Simulation summary

According to r2SCAN, A15 V3Au [Pm-3n] (+0.8% biaxial strain in the (110) plane) has an electronic DOS in a window of about ±0.2 eV centered on the Fermi energy of 1.629 states/eV per atom, a ΔE vs. the undeformed cell of 1.680 meV per atom and an average in-plane stress (tensile positive) of 2.389 GPa. At the HSE06 level, SrCd2Sn2 [#139] shows an electronic DOS in a window of about ±0.2 eV centered on the Fermi energy of 0.356 states/eV per atom. At the HSE06 level, TiWPtAl3 [#38] shows an electronic DOS in a window of about ±0.2 eV centered on the Fermi energy of 0.212 states/eV per atom. At the M06-SX level, ScTa5 [P-62m] shows an electronic DOS in a window of about ±0.2 eV centered on the Fermi energy of 0.516 states/eV per atom. At the HSE06 level, TaTiCo6 [#123] shows an electronic DOS in a window of about ±0.2 eV centered on the Fermi energy of 0.215 states/eV per atom. At the PBEsol+SOC level, TiNbAu [P4/nmm] shows an electronic DOS in a window of about ±0.2 eV centered on the Fermi energy of 0.934 states/eV per atom. According to BEEF-vdW, MgScPt [#63] ((001)-plane biaxial strain: -1.5%) has an electronic DOS in a window of about ±0.2 eV centered on the Fermi energy of 0.672 states/eV per atom, a ΔE vs. the undeformed cell of 4.525 meV per atom and an average in-plane stress (tensile positive) of -2.498 GPa. According to PBEsol, Nb4Co3Ir [#139] (uniaxial strain ∥ [110]: -3%) has an electronic DOS in a window of about ±0.2 eV centered on the Fermi energy of 0.944 states/eV per atom, a ΔE vs. the undeformed cell of 3.389 meV per atom and a σ_uniaxial (tensile > 0) of -2.413 GPa. According to AM05, LuCu4In [#216] has an electronic DOS in a window of about ±0.2 eV centered on the Fermi energy of 0.116 states/eV per atom. According to vdW-DF2, Ti2W2C3 [#44] has an electronic DOS in a window of about ±0.2 eV centered on the Fermi energy of 0.426 states/eV per atom. According to mTASK, L12 TaRh3 (uniaxial strain ∥ [110]: -3.6%, transverse dimensions constant) has an electronic DOS in a window of about ±0.2 eV centered on the Fermi energy of 0.428 states/eV per atom and a Fermi velocity averaged over the Fermi surface of 6.298 10⁵ m/s. According to PBEsol, Cs2NaHgF6 [Fm-3m] (at 4 GPa) (remark: doubtful: the average over energy may be far from the value at the Fermi level itself, and can even change the other way) has an electronic DOS in a window of about ±0.2 eV centered on the Fermi energy of 0.831 states/eV per atom. At the HSE06 level, Sc2PdCu [#123] shows an electronic DOS in a window of about ±0.2 eV centered on the Fermi energy of 0.578 states/eV per atom, a Fermi velocity averaged over the Fermi surface of 5.912 10⁵ m/s, a G_VRH of 41.70 GPa, a Young's modulus E in the Hill approximation of 110.1 GPa, a second-order elastic constant C11 of 153.2 GPa and a second-order elastic constant C12 of 74.69 GPa. According to HSE06, W3Ti [#25] (remark: doubtful) has an electronic DOS in a window of about ±0.2 eV centered on the Fermi energy of 0.633 states/eV per atom. At the PBEsol level, CdScSe2 [#123] shows an electronic DOS in a window of about ±0.2 eV centered on the Fermi energy of 0.484 states/eV per atom, a Fermi velocity averaged over the Fermi surface of 5.614 10⁵ m/s, a G_VRH of 25.40 GPa, a Young's modulus E in the Hill approximation of 68.51 GPa, a second-order elastic constant C11 of 122.6 GPa and a second-order elastic constant C12 of 66.61 GPa. At the optB86b-vdW level, LaAu2ZnGa [#119] shows an electronic DOS in a window of about ±0.2 eV centered on the Fermi energy of 0.646 states/eV per atom. At the r2SCAN level, RhNiAl2 [#225] shows an electronic DOS in a window of about ±0.2 eV centered on the Fermi energy of 0.597 states/eV per atom, a Fermi velocity averaged over the Fermi surface of 4.979 10⁵ m/s, a direction-averaged Drude plasma frequency of 6.546 eV, a (ρλ)_avg over directions of 7.468 10⁻¹⁶ Ω m² and a total-energy difference E − E_P4/mmm of 35.13 meV per atom. At the HSE06 level, CsKHgF6 [#156] (lattice fixed to that of CsRbHgF6) (remark: doubtful: the average over energy may be far from the value at the Fermi level itself, and can even change the other way) shows an electronic DOS in a window of about ±0.2 eV centered on the Fermi energy of 0.927 states/eV per atom. At the HSE06 level, Zr2TaSi2 [#127] shows an electronic DOS in a window of about ±0.2 eV centered on the Fermi energy of 0.300 states/eV per atom. At the WC level, CaOs2As2 [#139] shows an electronic DOS in a window of about ±0.2 eV centered on the Fermi energy of 0.329 states/eV per atom. According to HSE06, Rb2PdAgF6 [Fm-3m] (remark: doubtful: a missing or small moment may come from starting with too little spin, or none) has an electronic DOS in a window of about ±0.2 eV centered on the Fermi energy of 0.348 states/eV per atom. According to PBEsol, 211 MAX phase Ta2AlC ((11-20)-plane biaxial strain: -2%) has an electronic DOS in a window of about ±0.2 eV centered on the Fermi energy of 0.321 states/eV per atom, a ΔE vs. the undeformed cell of 14.15 meV per atom and an average in-plane stress (tensile positive) of -7.921 GPa. At the r2SCAN level, BaCaAuAg [#38] shows an electronic DOS in a window of about ±0.2 eV centered on the Fermi energy of 0.626 states/eV per atom, a Fermi velocity averaged over the Fermi surface of 4.614 10⁵ m/s, a direction-averaged Drude plasma frequency of 3.836 eV and a (ρλ)_avg over directions of 18.44 10⁻¹⁶ Ω m². At the HSE06 level, Sr2MgAl [#160] shows an electronic DOS in a window of about ±0.2 eV centered on the Fermi energy of 0.707 states/eV per atom and a Fermi velocity averaged over the Fermi surface of 4.071 10⁵ m/s. According to LDA, Co3CuAl2 [#99] (biaxially strained by +3% in the (001) plane, cell otherwise fixed) has an electronic DOS in a window of about ±0.2 eV centered on the Fermi energy of 0.778 states/eV per atom, a spin polarisation in the vicinity of the Fermi level of -32.88 % and a largest atomic spin magnetic moment of 1.325 Bohr magnetons. According to PBEsol, diiron silicide (Fe2Si) [#164] has an electronic DOS in a window of about ±0.2 eV centered on the Fermi energy of 0.572 states/eV per atom, a spin polarisation in the vicinity of the Fermi level of 54.59 % and a largest atomic spin magnetic moment of 2.552 Bohr magnetons. At the HSE06 level, Ca2Os2Ge2C [#12] shows an electronic DOS in a window of about ±0.2 eV centered on the Fermi energy of 0.258 states/eV per atom. According to HSE06, Sb3Se2 [#166] has an electronic DOS in a window of about ±0.2 eV centered on the Fermi energy of 0.550 states/eV per atom. At the r2SCAN level, Pb2Fe2OS2F2 [#139] (biaxially strained by -3% in the (001) plane, cell otherwise fixed) (remark: doubtful: the run may have ended in a false, metastable or unconverged electronic or spin state) shows an electronic DOS in a window of about ±0.2 eV centered on the Fermi energy of 0.223 states/eV per atom and a spin polarisation in the vicinity of the Fermi level of -93.72 %. According to HSE03, MnNi4Ga3 [#166] has an electronic DOS in a window of about ±0.2 eV centered on the Fermi energy of 0.334 states/eV per atom, a spin polarisation in the vicinity of the Fermi level of -20.02 % and a largest atomic spin magnetic moment of 4.167 Bohr magnetons. At the r2SCAN+rVV10 level, CoPtSe4 [P2/m] (+3% uniaxial strain along [010], other dimensions held) shows an electronic DOS in a window of about ±0.2 eV centered on the Fermi energy of 0.282 states/eV per atom, a ΔE vs. the undeformed cell of 9.172 meV per atom and a σ_uniaxial (tensile > 0) of 5.031 GPa. At the HISS level, Hf3RuN4 [#65] (lattice fixed to that of Hf3TiN4) shows an electronic DOS in a window of about ±0.2 eV centered on the Fermi energy of 0.280 states/eV per atom.